Calculated properties

Ba2Zn3InGa4 in P-4m2 by DFT-r2SCAN => interband ε2 (3 eV) 16, interband ε2 (5 eV) 5.1
Ac2NI3 in C2/m by r2SCAN+rVV10 => field gradient Vzz (N) 2.18 ×10²¹ V/m², field gradient's asymmetry (N) 0.16, quadrupole coupling size (N) 1.08 MHz, highest NQR line (N) 0.851 MHz
La₅ZnSn₂ in I4/mcm by DFT-r2SCAN => volume 31.5 Å³/atom
ordered Hf₀.₅Zr₀.₅P in P3̄m1 by DFT-r2SCAN => unscreened plasma energy of free electrons 3.27 eV, least unscreened plasma energy over polarisations 2.44 eV, lowest plasmon 19.11 eV, plasmonic quality −ε1/ε2 at 633 nm 0.13, sunlight absorbed by an opaque piece 45 %, daylight through a 10 nm film 27 %
SrRhGe₂Si in I4mm by DFT-r2SCAN => field gradient Vzz (Sr) 2.18 ×10²¹ V/m², field gradient's asymmetry (Sr) 0.00, quadrupole coupling size (Sr) 16.1 MHz, highest NQR line (Sr) 2.68 MHz, field gradient Vzz (Rh) -1.50 ×10²¹ V/m², field gradient's asymmetry (Rh) 0.00
Hf₄Cr₄Si₇ in I4/mmm by DFT-r2SCAN => volume 14.9 Å³/atom
RhPd₇Pt₄ in P3̄m1 by DFT-r2SCAN => states at the Fermi level per eV per atom of its element (Rh 4d) 1.68, states at the Fermi level per eV per atom of its element (Pd 4d) 1.51, states at the Fermi level per eV per atom of its element (Pt 5d) 1.43
Na₄Ca₂SiAs₄ in Cc by r2SCAN+rVV10 => volume 24.3 Å³/atom
Au₃In in I4/mmm by DFT-r2SCAN => unscreened plasma energy of free electrons 8.19 eV, least unscreened plasma energy over polarisations 7.56 eV, plasmonic quality −ε1/ε2 at 633 nm 1.4, sunlight absorbed by an opaque piece 21 %, daylight through a 10 nm film 30 %, width of hyperbolic range 0.00 eV
BaSn3S4 in Pm by r2SCAN+rVV10 => calculated least direct gap 1.02 eV, calculated band gap with spin-orbit coupling 0.95 eV
CH₄N₃Rb in Pnma by r2SCAN+rVV10 => calculated least direct gap 4.56 eV
Zr₃RuCu₂ in P4/mmm by DFT-r2SCAN => field gradient Vzz (Ru) -1.62 ×10²¹ V/m², field gradient's asymmetry (Ru) 0.00, quadrupole coupling size (Ru) 18.0 MHz, highest NQR line (Ru) 5.41 MHz, field gradient Vzz (Cu) 1.08 ×10²¹ V/m², field gradient's asymmetry (Cu) 0.00